Crystal	Space group	Theory	Bulk modulus [GPa]
Ti3SiO	Pm-3m	SevenNet-0 (machine-learned potential)	107
NiRu4	I4/mmm	PET-OMat-S (machine-learned potential)	256
CuTi₂Sb₃	P4̄m2	PBEsol	106
MoTiGaC	P3̄m1	PET-OMat-S (machine-learned potential)	158